Calculations on Na2Hg2OsO6 (C2/m) with r²SCAN yield an electric field gradient V_zz at Na of 0.98 ×10²¹ V/m², a quadrupole asymmetry parameter for sodium of 0.10, a magnitude of the Na quadrupole coupling constant of 2.47 MHz and a maximum sodium nuclear quadrupole resonance (NQR) frequency of 1.24 MHz.